DFT results

Compound  Symmetry  System  Theory  Average volume per atom [A^3/atom]
AsSe₂  C2/m, No. 12  at a pressure of 2 GPa  vdW-DF2  27
In₂AlTeSe₂  Cm, No. 8  (001) biaxial strain, ε = -2%  HSE06+D3  30